Simulation summary

Crystal & Symmetry & System & Functional & Density of electronic states g(E) within roughly 0.4 eV on either side of the Fermi level [states/eV per atom] \\
\hline
Cu3Mg2Zn & #166 & lithium incorporated on the zinc sublattice, 1 in every 4 substituted & rev-vdW-DF2 & 0.393 \\